Calculated properties

crystal, space group, system, method, remark, result, experiment
monoclinic Sc₅YN₆, C2/m, +1% axial strain in the [100] direction, PBEsol, -, maximum distance from Y to its first-shell neighbors 2.355 Å; mean lateral strain ε_lat -0.196 %, -
hexagonal Mn₂NAs, P6̄m2, -, r2SCAN, -, net spin moment 1.0 μB per atom, -
rhombohedral Lu₂ScAlO₆, R3̄, -, PBEsol, -, mean atomic volume 11 A^3/atom, -
InGa2As3, Imm2, -, LDA, -, formation energy per atom -0.3 eV per atom, -
Hf2Ta3C5, R-3m, -0.5% uniaxial strain along [1-100], PET-OMat-S (machine-learned potential), -, mean atomic volume 12 A^3/atom, -
rhombohedral InSbNAs, R3m, -, WC, doubtful: the gap is so narrow that the bands may be inverted, directionally averaged hole effective mass (harmonic mean) 0.224 m_0, -
rhombohedral CdCu₃SnSiO₈, R3m, -, MACE-MPA-0 (machine-learned potential), -, frequency of the lowest Γ-point optical mode (negative values denote imaginary frequencies) 68.31 1/cm, -
DyNi2Ge, Pnma, -, PBE, -, formation energy per atom -0.6 eV per atom, -
monoclinic ordered Mg₀.₅Zn₀.₅O, Cm, "uniaxial strain ∥ [001]: +4.5%, transverse dimensions constant", r2SCAN, -, CBM effective mass 0.28 m_0, -
CdHgZn3S5, R3m, -2.25% biaxial strain in the (11-20) plane, LDA, -, directionally averaged hole effective mass (harmonic mean) 0.358 m_0; strain energy E_s 7.804 meV/atom; avg. in-plane stress (+ = tension) -2.614 GPa, -
rhombohedral MgRhP₂, R3m, -, LDA, -, DOS within ~0.2 eV of E_F 0.537 states/eV per atom; mean Fermi velocity ⟨v_F⟩ 4.931 10⁵ m/s, -
Sn3GeSSe7, -, sheet, HSE06+D3(BJ), doubtful, ionization potential (IP) 6.4 eV, -
orthorhombic HfTa₂NbN₄, Cmmm, P = 1.5 GPa, PBE, -, a 6.274 Å; unit cell dimension b 8.873 Å; c-axis length 3.145 Å; volumetric mass density 13.08 g cm⁻³; mean nearest-neighbour distance 2.211 Å; minimum first-shell distance around Nb 2.231 Å, -
tetragonal Ti₄IrNi₃, P4/mmm, -, PBE, -, mean atomic volume 14 A^3/atom, -
tetragonal W₆RhPt, P4/mmm, ε_biax = -2% in the (001) plane, PBEsol, -, DOS within ~0.2 eV of E_F 0.864 states/eV per atom; strain energy E_s 12.71 meV/atom; avg. in-plane stress (+ = tension) -6.834 GPa, -
rhombohedral ZrVC₂, R3̄m, constrained to the TiVC₂ lattice, PBE, -, mean nearest-neighbour distance 2.087 Å; mean bond length between the Zr site and its 6 nearest neighbours 2.205 Å, -
cassiterite (SnO₂), -, -, PBE, -, frequency of the lowest Γ-point optical mode (negative values denote imaginary frequencies) 109.8 1/cm, -
rhombohedral Na₂BiSbO₆, R3, ε_biax = -1% in the (0001) plane, r2SCAN, -, strain energy E_s 2.437 meV/atom; avg. in-plane stress (+ = tension) -2.756 GPa, -
tetragonal TiNb₂CN₂, I4mm, -, PBE, -, mean atomic volume 11 A^3/atom, -
CuFeP, P-62m, at 6 GPa, PBE, -, DOS within ~0.2 eV of E_F 0.544 states/eV per atom; largest local magnetic moment (spin contribution) 1.810 μB, -
zinc-blende InP, F4̄3m, ε_biax = -1% in the (001) plane, GW (G₀W₀@PBEsol), -, calculated E_g^dir 1.199 eV, "unstrained InP (cubic (-43m), F-43m): band gap 1.35 eV"
Ga5AlP2As4, R3, -, GFN1-xTB (tight binding), -, frequency of the lowest Γ-point optical mode (negative values denote imaginary frequencies) 54.69 1/cm, -
tetragonal CuZrWO₆, P4₂nm, ε_biax = +2% in the (110) plane, PBEsol, -, strain along the (110) plane normal -1.866 %, -
cubic HfPtGe, F4̄3m, constrained to the TiPtGe lattice, GW (G₀W₀@PBE), -, calculated E_g^dir 2.720 eV, -